Simulation summary

SevenNet-l3i5 (machine-learned potential) gives Ga2Ge2O7 (C2/c) a ΔH_f of -1.72 eV atom⁻¹.

PBE gives CrMnTe2 (chromium manganese telluride) (P4/mmm) a ΔH_f of 0.01 eV atom⁻¹.

SevenNet-l3i5 (machine-learned potential) gives MgZn2O3 (magnesium zinc oxide) (Imm2) a ΔH_f of -1.83 eV atom⁻¹.

PBEsol gives TiTaO4 (P21/c) (remark: doubtful: it includes the strain energy of another functional's geometry) a ΔH_f of -2.95 eV atom⁻¹.

SevenNet-0+D3(BJ) (machine-learned potential) predicts that Sc2AlGaO6 (scandium aluminum gallium oxide) (R3) has a ΔH_f of -3.07 eV atom⁻¹.

r2SCAN predicts that Nb3S4 (niobium sulfide) (P63/m) has a ΔH_f of -1.33 eV atom⁻¹.

MACE-MPA-0 (machine-learned potential) predicts that a sheet of GeSb2Te4 (R3m) (1 layer) (remark: doubtful: it includes the strain energy of another functional's geometry) has a ΔH_f of -0.13 eV atom⁻¹.

LAK gives scotlandite (lead(II) sulfite) (remark: doubtful: it includes the strain energy of another functional's geometry) a ΔH_f of -1.59 eV atom⁻¹. In experiments on PbSO3 (phase not stated), the formation enthalpy is -669.9 kJ/mol (298 K).

LDA gives sulphur trioxide (R-3c) a ΔH_f of -0.73 eV atom⁻¹. When SO3 (beta, P21/c) is measured, the formation enthalpy is -1.1777 eV/atom.

LDA gives Sc2GaAlN4 (scandium gallium aluminum nitride) (Cm) a ΔH_f of -1.62 eV atom⁻¹.

PBEsol predicts that RuIrCo3 intermetallic (I4mm) has a ΔH_f of 0.09 eV atom⁻¹.

SevenNet-l3i5 (machine-learned potential) predicts that Cs2PtCl3I3 (R3m) has a ΔH_f of -1.11 eV atom⁻¹.

PBE predicts that YScN2 (yttrium scandium nitride) (C2/m) has a ΔH_f of -1.76 eV atom⁻¹.

SevenNet-0 (machine-learned potential) gives Zn2SSe (Pmc21) a ΔH_f of -0.76 eV atom⁻¹.

PBE+D3 gives PbCdTe2 (lead cadmium telluride) (R3m) (remark: doubtful: it includes the strain energy of another functional's geometry) a ΔH_f of -0.21 eV atom⁻¹.

r2SCAN gives Ru8Ge2BP (I4mm) a ΔH_f of 0.03 eV atom⁻¹.